Computed values

With TASK, we obtain for a near-interface interstitial H atom in the Si3N4-on-GaN(1-100) stack (2.2 Å into GaN from interface 2, bonded to 1 N in charge state +1 and to 3 Ga in charge state -1) (remark: one site in one model; shallow levels aren't counted; its rebonding leaves an atom further out short of a bond) a stable charge with the Fermi level at the VBM of GaN of 1 e and a stable charge with the Fermi level at the CBM of GaN of -1 e.